r²SCAN run on CMoV (space group P4/nmm, no. 129) finished: density = 7.63 g/cm³, energy above competing phases = 132 meV/atom, cohesive energy = 6.27 eV/atom, states at Fermi level = 0.55 per eV per atom
r2SCAN+U run on Ni2O5ZnZr (space group Pmma, no. 51) finished: density = 5.90 g/cm³, energy above competing phases = 73 meV/atom
r²SCAN run on BaN2O2Th2 (space group R-3m, no. 166) finished: density = 8.83 g/cm³, energy above competing phases = 46 meV/atom, cohesive energy = 6.74 eV/atom
r²SCAN run on HfZr2 (space group P6_3/mmc, no. 194) finished: density = 8.65 g/cm³, cohesive energy = 5.91 eV/atom, states at Fermi level = 0.733 per eV per atom
r2SCAN+rVV10 run on cubic sodium tetraselenoantimonate (space group I-43m, no. 217) finished: density = 4.11 g/cm³, energy above competing phases = -3 meV/atom, cohesive energy = 3.00 eV/atom
r²SCAN run on SrW5Ge3 (space group P21/m) finished: density = 11.87 g/cm³, energy above competing phases = 89 meV/atom, cohesive energy = 6.02 eV/atom, states at Fermi level = 0.41 per eV per atom
r2SCAN+U+rVV10 run on O2SnTi (space group P2_1, no. 4), spin-restricted finished: density = 5.33 g/cm³, states at Fermi level = 0.121 per eV per atom
r2SCAN+rVV10 run on La2RhSe6Zn (space group P1, no. 1) finished: density = 6.46 g/cm³, energy above competing phases = 53 meV/atom, cohesive energy = 4.67 eV/atom, states at Fermi level = 0.02 per eV per atom
r²SCAN run on O2P2Sr5 (space group Cmcm, no. 63) finished: density = 3.94 g/cm³, energy above competing phases = 39 meV/atom, cohesive energy = 4.39 eV/atom
r²SCAN run on CaIrO3F (space group P63/mmc) finished: density = 5.37 g/cm³, energy above competing phases = 297 meV/atom, cohesive energy = 4.93 eV/atom, states at Fermi level = 0.36 per eV per atom
r2SCAN+rVV10 run on Bi2CrSbS6 (space group P21/c) finished: density = 5.56 g/cm³, energy above competing phases = 42 meV/atom, cohesive energy = 3.55 eV/atom
r²SCAN run on Al2Cu2O5 (space group P2/c, no. 13) finished: density = 5.09 g/cm³, energy above competing phases = 46 meV/atom, cohesive energy = 5.38 eV/atom